Q: What does r²SCAN give for Ba2BiOsO6 (barium bismuth osmium oxide) (R-3)?
A: The atomic volume is 15 Å3/atom.

Task: estimate the r²SCAN result for La10Sn3P3 (lanthanum tin phosphide) (P-62m).
Answer: atomic volume 31 Å3/atom